{"compound": "amorphous aluminum silicon hafnium oxynitride (Al0.42Si0.38Hf0.2O0.99N0.533)", "method": "r2SCAN+rVV10", "remark": "a learned potential made the glass", "mass density [g/cc]": 4.503, "tensile modulus [GPa]": 148, "avg. CN of cations": 4.55, "average bond distance [Å]": 1.864, "formation energy per atom [eV per atom]": -2.48}